Calculated properties

Formula  Symmetry  Case  Theory  Remark  Result  observed
Mg2C3  C2/m, monoclinic  Pb(Mg), 12.5% Pb-doped  evGW0@r2SCAN  -  calculated widest band gap in the vicinity of the Fermi level 1.847 eV; calculated energy gap between occupied and unoccupied states 1.847 eV  -
chalcopyrite CuInS2  I-42d  Ge substituting for Cu, 1 in 8  DFT-HSE06  doubtful: it includes the strain energy of another functional's geometry  substitutional energy 3.10 eV  -
UCaBa2O6  P21/c, monoclinic  -  r2SCAN+D3(BJ)  -  E_f -3.43 eV per atom  UCaBa2O6 (perovskite type): formation enthalpy = -3295.8 kJ/mol (298.15 K, solution calorimetry)
CsCl-type RuSi  Pm-3m  Cu substituting for Ru, 1 in 16  DFT-HSE06  -  substitutional energy 3.34 eV  -
AlB2N3  Pm, monoclinic  neutral Va(B) (site 1 of 4), 48 atoms/cell  DSH  -  calculated energy gap between occupied and unoccupied states 3.066 eV; total magnetization of the cell 3 μB; largest local spin magnetic moment μ_spin 0.598 μB  -
Pt4PdCu7  P-3m1  Mn substituting for Cu (site 1 of 4), 14.3% Mn  DFT-r2SCAN  -  DOS within ~0.4 eV of E_F 0.445 states/eV per atom; spin polarization near E_F -10.12 %; total magnetization of the cell 4.46 μB; largest local spin magnetic moment μ_spin 3.970 μB  -
TaTi3Mo2Pt2  I4mm  -  EAM (force field)  -  incompressibility 180 GPa  -
RuMoTaTi  F-43m, cubic  Hf(Ta), site fraction 1/8  DFT-r2SCAN  -  substitutional energy 0.28 eV  -
NbScO4(010) slab  C2/c, monoclinic  10.5 Å slab  DFT-HSE06  doubtful: the cells may differ in a second way, such as a distortion that only some of them made, so their differences needn't come from the stated change  E_vac − E_CBM 2.57 eV  -
ZnAgSc4(110) slab  P4/mmm, tetragonal  4.6 Å slab  DFT (LDA)  -  DOS within ~0.2 eV of E_F 1.324 states/eV per atom  -
Ga3PtSr  I4mm, tetragonal  -  SG4  -  DOS within ~0.4 eV of E_F 0.428 states/eV per atom  -
M'-TaYO4  -  Ca(Y), site fraction 1/4  AM05  doubtful: the moment doesn't fit the electron count, so bands are partly filled on this k-mesh  total magnetization of the cell 0.720 μB; largest local spin magnetic moment μ_spin 0.050 μB  -